amorphous SiO$_2$ after drying, with exposed, strained Si and a free OH coverage of 1.4 per nm², SiH3Cl adsorbed, surface cell area 1.45 nm² by HSE06-D3(BJ)//r2SCAN+rVV10 (remark: not checked against measurements; one patch of a glass that a learned potential made; the slab has a lower form) → molecular adsorption energy (negative if bound) -0.55 eV